When chalcopyrite zinc tin phosphide in I4̄2d is calculated with GGA-PBE, the energy of formation is -0.17 eV per atom. When it is measured, the formation enthalpy is -0.224 eV/atom.
We ran GGA-PBE on the (010) surface of B2NAs in Cm (4.2 Å film) and found that its electron affinity is 4.19 eV.